Simulation summary

HfO2, (100) surface slab, slab thickness of about 8 Å by DFT (PBEsol) → lattice parameter along the a axis 5.018 Å, cell parameter along the b axis 5.040 Å, mean nearest-neighbour (NN) spacing 1.989 Å, thickness between the outermost atoms 7.248 Å